Task: estimate the DFT (r2SCAN) result for LiPt2B2 [I4/mmm].
Answer: ΔEf -0.4 eV atom⁻¹

Q: What does hybrid DFT (HSE06) give for LiBa4Bi3O12 [Im-3m, No. 229]?
A: The ΔEf is -1.8 eV atom⁻¹.

Q: What does DFT (PBE) give for LaFe3P [P4/nmm, No. 129]?
A: The ΔEf is -0.5 eV atom⁻¹.

Q: What does DFT (PBE) give for WB2 [Pmmn, No. 59]?
A: The ΔEf is -0.4 eV atom⁻¹.

Q: What does r²SCAN+rVV10 give for TaON [I41md, No. 109]?
A: The ΔEf is -2.1 eV atom⁻¹.

Task: estimate the DFT (PBE) result for CsKPd [P-62m].
Answer: ΔEf 0.1 eV atom⁻¹

Task: estimate the r²SCAN+D4 result for Ti2SbTe2 [P-3m1, No. 164].
Answer: ΔEf -0.7 eV atom⁻¹

Task: estimate the r²SCANh result for MgBe3Se4 [I-42m, No. 121].
Answer: ΔEf -1.1 eV atom⁻¹

Task: estimate the r²SCAN+U result for Cs4InCrCl8 [Cmmm].
Answer: ΔEf -1.9 eV atom⁻¹

Q: What does DFT (r2SCAN) give for MnIr2Ga4 [I41/a, No. 88]?
A: The ΔEf is -0.3 eV atom⁻¹.

Task: estimate the DFT (r2SCAN) result for NaFe2CuAs2 [P4/nmm, No. 129].
Answer: ΔEf -0.2 eV atom⁻¹

Q: What does r²SCAN+rVV10 give for Bi2MnO6 [P-31m, No. 162]?
A: The ΔEf is -1.2 eV atom⁻¹.

Q: What does DFT (PBEsol) give for RbOH·2H2O [P4mm]?
A: The ΔEf is -1.2 eV atom⁻¹.
Experiment gives RbOH(H2O)2 (phase not stated) a formation enthalpy of -251.73 kcal/mol, or -1.2129 eV/atom (single crystal, 298 K).

Q: What does r²SCAN+rVV10 give for AgAlP2Se6 [P-31c, No. 163]?
A: The ΔEf is -0.4 eV atom⁻¹.

Q: What does DFT (r2SCAN) give for MnAg4O2 [R-3m, No. 166]?
A: The ΔEf is -0.8 eV atom⁻¹.

Task: estimate the r²SCAN+rVV10 result for Na3As [P63/mmc, No. 194].
Answer: ΔEf -0.5 eV atom⁻¹
As measured, it has a formation enthalpy of -205.02 kJ/mol (single crystal, 298.15 K).

Task: estimate the HSE06+D3 result for Lu2Bi2O5Se [I-4m2, No. 119].
Answer: ΔEf -2.2 eV atom⁻¹

Task: estimate the DFT (r2SCAN) result for Ta3B [Cmcm, No. 63].
Answer: ΔEf -0.3 eV atom⁻¹

Q: What does DFT (r2SCAN) give for inverse spinel CuFe2O4 [Imma, No. 74]?
A: The ΔEf is -1.4 eV atom⁻¹.
In experiments on CuFe2O4 (phase not stated), the formation enthalpy is -230.69 kcal/mol (single crystal, 298 K).

Task: estimate the r²SCAN+U result for Ca2Fe3O8 [P1, No. 1].
Answer: ΔEf -2.0 eV atom⁻¹

Task: estimate the DFT (r2SCAN) result for Ta5Al3B [P63/mcm].
Answer: ΔEf -0.4 eV atom⁻¹

Q: What does DFT (r2SCAN) give for PuVO4 [I41/amd, No. 141]?
A: The ΔEf is -3.1 eV atom⁻¹.

Q: What does DFT (r2SCAN) give for Rb3Mn4CuP4 [Amm2, No. 38]?
A: The ΔEf is -0.5 eV atom⁻¹.

Task: estimate the DFT (PBE) result for AgVP2Se6 [C2].
Answer: ΔEf -0.3 eV atom⁻¹